Calculated properties

Q: What does rev-vdW-DF2 give for the elementary step Ta(CH3)3Cl2* → Ta(CH2)(CH3)2Cl2* + H* on the Si termination of TaSi2(10-12) at 17.7 nm⁻² Ta precoverage (periodic surface cell of 1.53 square nanometres) (remark: this method missed its lab check on clean surfaces' barriers; the surface itself rearranges; it may split as it lands; the layer has a lower arrangement that the search missed)?
A: The forward activation barrier from the adsorbed reactant is 0.53 eV.

Q: What does LDA give for wurtzite GaN with 8.33% In on the cation sublattice ((0001) layer under equibiaxial strain of +1%, one Ga44In4N48 special quasi-random cell, domain-wall-free polarity inversion through the h-BN-like layered structure) (remark: not checked against measurements)?
A: The ferroelectric switching barrier is 519.3 meV per formula unit, the energy of the switched state relative to the initial state, with the dopant sites unchanged is 0.0 meV per formula unit and the Ps = ΔP/2 along the c axis is 129.9 μC/cm2.

Task: estimate the r²SCAN+rVV10 result for the reaction Si-O + HBr → Si-Br + H-O of one molecule with one Si-O bond in amorphous SiOCN (hydrogen content 11 at.%, cell composition Si40O40N18C10H14) (initial state with the molecule next to one 1.63 Å bond chosen for a low-lying TS, where the attacked Si has 4 O neighbors and the leaving O has 2 Si, at 156° to that bond) (remark: the glass is a bond-switching model).
Answer: q_Bader(attacked Si) 3.26 e, QTAIM charge of the leaving O atom -1.64 e, Bader effective charge of the Br atom originating from the molecule -0.17 e and Bader charge on the transferred H atom 0.18 e

Q: What does harmonic transition-state theory on r²SCAN+rVV10//rev-vdW-DF2 give for CH3CH2I* → CH2CH2I* + H* on acac-precovered Ir(111) (3.1 acac/nm²) (1.61 nm² cell, acac: acetylacetonate) (remark: the same calculation in rev-vdW-DF2 missed its lab check on clean surfaces' barriers; the layer rearranges into a higher form than its reference, and a lower one may exist; an adsorbed state may be short-lived; the layer rearranges into a lower form than its reference; the layer has a lower arrangement that the search missed; the barrier may be too high, as the path starts above the reactants' lowest state; the search may have missed a lower arrangement of the layer)?
A: The log10 of the reverse rate constant in s⁻¹ at 300 °C, per site at unit coverages is 0.3.

Q: What does r2SCAN give for an O atom (bonded to 1 In, 1 Ga and 1 Zn; 2.78 Å from the defect) at interstitial H (charge -1; as H on metal; nearest metals Ga at 1.6 Å, Zn at 2.6 Å, Ga at 2.8 Å, Zn at 2.9 Å and In at 3.0 Å) in amorphous In-Ga-Zn oxide (In:Ga:Zn = 1:2:1) (remark: such values missed their lab check; a learned potential made the glass; usually not the lowest form at this charge; includes a lasting rearrangement of the glass)?
A: The ¹⁷O NMR quadrupolar coupling parameter C_Q is 5.21 MHz and the η (EFG) is 0.33.

Task: estimate the PBEsol ΔSCF on r²SCAN+rVV10 geometries result for an N atom (in C9H24HfN3; bonded to 2 C and Hf; one of 3 alike) of the adsorbed product of the step O-H* + Hf(NEtMe)4 → O-Hf(NEtMe)3* + HNEtMe on OH-terminated α-Al2O3(0001) with terminal and bridging OH densities of 5.1 and 5.1 nm⁻², respectively (θ = 0.73 nm⁻²) (remark: its lab check passed, but had no case like this; the product may have lower forms).
Answer: BE(N 1s) relative to E_vac of the surface prior to adsorption (single-line experimental calibration) 402.57 eV

Task: estimate the r²SCAN+rVV10 result for the reaction Zn-O-H* + InMe3 → Zn-O-InMe2* + CH4 (next cycle's ligand exchange; following O-H* + ZnMe2 → O-ZnMe* + CH4 and then O-ZnMe* + H2O → O-Zn(OH)* + CH4; the grafted Zn is bonded to one O and one OH of the surface) on (101) surface of α-cristobalite SiO2 with 4.9 Q³ silanols per nm² (computational cell spanning 1.63 nm^2).
Answer: zero-point vibrational energy (ZPVE) correction to the barrier from the adsorbed state -0.12 eV, vibrational zero-point contribution to the saddle-point energy relative to the reactants at infinite separation -0.07 eV and ZPE contribution to the adsorption energy of the intact reactant 0.05 eV

Q: What does HSE06 give for hydrogen interstitial defect in a-Sn-Zn-O, Sn/Zn = 1/1 (number of atoms: 155, sample index: 6, Fermi level: CBM, reference: ½H2) (remark: a learned potential made the glass; the activation energy is too high, to judge by measurements on In-Ga-Zn oxides)?
A: The combined formation (lowest) and long-range migration energy, E_f + Eb, in the +1 charge state is 0.01 eV.